formula, theory, remark, result
reaction of adsorbed MoO2Cl2 with adsorbed AlH3 to form adsorbed AlH3Cl and MoO2Cl on Mo(110), harmonic transition-state theory on r2SCAN+rVV10//rev-vdW-DF2, "the same calculation in rev-vdW-DF2 missed its lab check on barriers; a bond is so stretched that an adsorbate may be little more than its pieces; only an estimate, as no saddle converged", "log₁₀(k_−1/s⁻¹), reverse step, per site with θ = 1 for each reacting adsorbate, T = 300 °C -2.0"
"H-transfer step from adsorbed SiH3 to the Ru(0001) surface, SiH3* → SiH2* + H*", harmonic transition-state theory on r2SCAN+rVV10//rev-vdW-DF2, the same calculation in rev-vdW-DF2 missed its lab check on barriers, "log₁₀(k_−1/s⁻¹), reverse step, per site with θ = 1 for each reacting adsorbate, T = 300 °C 12.0"
BBB(ads) → B2(ads) + B(ads) on CoSi(100) with mixed Co/Si termination, harmonic transition-state theory on optB88-vdW//rev-vdW-DF2, the same calculation in rev-vdW-DF2 missed its lab check on barriers; the surface itself rearranges; the saddle has no imaginary mode on a rigid slab, "log₁₀(k_−1/s⁻¹), reverse step, per site with θ = 1 for each reacting adsorbate, T = 300 °C 7.9"
reaction SiIN(CH3)2* → N(CH3)2* + SiI* on Si/Ti-terminated C54-TiSi2(131) (axes a < b < c), harmonic transition-state theory on RPBE//rev-vdW-DF2, "the surface itself rearranges; the barrier may be far too high, as the path may not begin at the reactant's lowest pose", "log₁₀(k_−1/s⁻¹), reverse step, per site with θ = 1 for each reacting adsorbate, T = 300 °C 5.7"
elementary step Al(CH3)2Cl2* + TaCl4* → Ta(CH3)Cl4* + Al(CH3)Cl2* on Al-terminated Al3Ta(110), harmonic transition-state theory on optB88-vdW//rev-vdW-DF2, "the same calculation in rev-vdW-DF2 missed its lab check on barriers; the saddle is only one stage's, and another may be higher; DFT didn't follow the whole path; further bonds break past the saddle", "log₁₀(k_−1/s⁻¹), reverse step, per site with θ = 1 for each reacting adsorbate, T = 300 °C -3.5"
the reaction Mo((CH3)3CNH2)((CH3)3CN)N* → Mo((CH3)3CN)N* + (CH3)3CNH2* on Mo/N-terminated β-Mo2N(001), harmonic transition-state theory on optB88-vdW//rev-vdW-DF2, the same calculation in rev-vdW-DF2 missed its lab check on barriers; the program warned about an electronic state, "log₁₀(k_−1/s⁻¹), reverse step, per site with θ = 1 for each reacting adsorbate, T = 300 °C 5.1"
bond scission in SiH2I2* yielding SiHI2* + H* on hexagonal MoSi2(10-11) terminated by Si atoms, harmonic transition-state theory on RPBE//rev-vdW-DF2, the surface itself rearranges; an adsorbate has partly split; the saddle is mainly another motion than the bond's breaking; further bonds break past the saddle, "log₁₀(k_−1/s⁻¹), reverse step, per site with θ = 1 for each reacting adsorbate, T = 300 °C 3.8"
elementary step SiClI3* + * → SiI3* + Cl* on NbSi2(10-12) with Si termination, harmonic transition-state theory on RPBE//rev-vdW-DF2, "the path may rise further; only an estimate, as no saddle converged", "log₁₀(k_−1/s⁻¹), reverse step, per site with θ = 1 for each reacting adsorbate, T = 300 °C 1.3; log10 of the reactive sticking probability at 300 °C -9.5"